Simulation summary

Na₂CeF₆ [P321]
functional: r²SCAN
energy spacing of the two uppermost valence bands: 0.00 eV

Ba3Bi2TeO9 [P-3c1]
functional: r²SCAN
energy spacing of the two uppermost valence bands: 0.10 eV